First-principles data

Cu3IrMg2 in R-3m, no. 166, neutral Ir-on-Mg antisite defect (Ir_Mg), 24-atom supercell
functional: BLYP
electronic DOS in a window of about ±0.4 eV centered on the Fermi energy: 0.465 states/eV per atom